DFT results

We ran r2SCAN on VBiO5 [C2/c] (+1.5% biaxial strain in the (001) plane, other dimensions held) and found that its mean distance to the closest neighbouring atom is 1.806 Å, its shortest Bi nearest-neighbour distance is 2.045 Å and its longest center-to-vertex distance in the Bi coordination polyhedron is 2.131 Å.

When Ga4PAsSb2 [P-4m2] (on the lattice of In4PAsSb2) is calculated with r2SCAN, the mean distance to the closest neighbouring atom is 2.690 Å and the ⟨d_NN⟩ (Ga site, 4-fold coordination) is 2.724 Å.

We ran r2SCAN+D3(BJ) on TiSnTaSe₆ [P3m1] (under biaxial strain of +2% in the (101̄0) plane, other dimensions fixed) and found that its mean distance to the closest neighbouring atom is 2.615 Å, its shortest Ta nearest-neighbour distance is 2.619 Å and its longest center-to-vertex distance in the Ta coordination polyhedron is 2.632 Å.

When ScAlCl₆ [C2] (lattice fixed to that of YAlCl₆) is calculated with HSE06+D3, the mean distance to the closest neighbouring atom is 2.369 Å and the ⟨d_NN⟩ (Sc site, 6-fold coordination) is 2.522 Å.